Calculated properties

- ordered Ba0.25Sr0.75Si2 (P-3m1): WC (remark: doubtful: it includes the strain energy of another functional's geometry) formation energy referenced to the P-3m1 phases of BaSi2 and SrSi2 2.637 meV atom⁻¹
- ordered Ba0.5Sr0.5Si2 (P2/m): TPSS (remark: doubtful: it includes the strain energy of another functional's geometry) formation energy referenced to the P-3m1 phases of BaSi2 and SrSi2 3.471 meV atom⁻¹